First-principles data

- amorphous silicon-carbon-oxygen-hydrogen (38 at.% Si, 35 at.% C, 6 at.% O and 21 at.% H, 2.064 g/cc): r²SCAN+rVV10 (remark: a learned potential made the glass) Young's modulus 120 GPa, average nearest-neighbor bond length 1.892 Å, energy of formation -0.141 eV atom⁻¹, pressure -5.5 GPa